First-principles data

Compound & System & Theory & Remark & Quadrupole coupling C_Q of ¹⁷O [MHz] \\
\hline
InGaZnO₄ (amorphous, quench rate = 270 K/ps) & O atom (bonded to 1 In, 1 Ga and 1 Zn at 1.80 to 2.05 Å), defect-free, quenched sample 8 & r2SCAN with semicore states & such values missed their lab check; a learned potential made the glass & 4.34 \\